First-principles data

[r2SCAN] Cr2HoNaO8 (I-4m2): electron density of states mass = 1.2 m_e, effective density of conduction states at 300 K = 3.3e+19 per cm³, distance to the next conduction band = 0.38 eV, hole mass = 5.0 m_e, hole density of states mass = 6.4 m_e, effective density of valence states at 300 K = 4e+20 per cm³
[r2SCAN] TiBiS2 (R-3m): electrons per atom (filled shells, S 3p) = 4.6, band centre from the Fermi level (filled shells, S 3p) = -4.03 eV
[r2SCAN] Ba5Pt2Ge (I4/mcm): elastic constant (C11) = 47.5 GPa, elastic constant (C12) = 25.9 GPa, elastic constant (C13) = 21.3 GPa, elastic constant (C33) = 39.7 GPa, elastic constant (C44) = 13.9 GPa, elastic constant (C66) = 9.4 GPa
[r2SCAN+rVV10] SrRb4Br6 (R-3c): electrons per atom (filled shells, Rb 4p) = 6.0, band centre from the valence band top (filled shells, Rb 4p) = -8.97 eV, electrons per atom (filled shells, Br 4p) = 5.8, band centre from the valence band top (filled shells, Br 4p) = -0.70 eV
[HSE06] CeLaCs2S4 (P2/m): calculated least direct gap = 2.89 eV
[r2SCAN] Ru5NiSc6 (Immm): absorption of a small sphere in water (400 to 700 nm) = 15 μm²/μm³, absorption of a small sphere in water (700 to 1350 nm) = 8.9 μm²/μm³
[r2SCAN] Ca3Ni2Rh2As4 (P-3m1): mean interband ε2 from 800 to 2500 nm = 19
[r2SCAN+U] Mn2NbO7P (Cm): mean Bader basin volume (Mn) = 10.8 Å³, mean Bader basin volume (Nb) = 10.4 Å³, mean Bader basin volume (P) = 2.8 Å³, mean Bader basin volume (O) = 15.1 Å³
[r2SCAN] nickel carbide (Pnma): states at the Fermi level = 0.57 per eV per atom
[r2SCAN] Ag5Y2F12 (C2/m): net magnetic moment = 0.00 μB per atom
[r2SCAN+rVV10] MnLiCs2S4 (Fddd): formation energy = -1.13 eV per atom
[r2SCAN] CaAu2Al (R-3m): formation energy = -0.68 eV per atom
[r2SCAN] LaAg2Al4Si (P4/nmm): mean Bader basin volume (La) = 22.6 Å³, mean Bader basin volume (Ag) = 30.1 Å³, mean Bader basin volume (Al) = 11.0 Å³, mean Bader basin volume (Si) = 28.7 Å³
[r2SCAN] double perovskite RuErBa2O6 (remark: 4f levels left out; 4f moments left out): gap slope with pressure = -9.2 meV/GPa, calculated gap slope with log volume = 1.42 eV, calculated least direct gap slope with log volume = 1.22 eV, log moment slope with log volume = 0.16, hydrostatic bulk modulus = 154 GPa
[r2SCAN] ZnAu4Pd3 (C2/m): permittivity at 633 nm (ε1) = -11, permittivity at 633 nm (ε2) = 17
[r2SCAN] MnLi2SiS4 (Pna21): formation energy = -1.21 eV per atom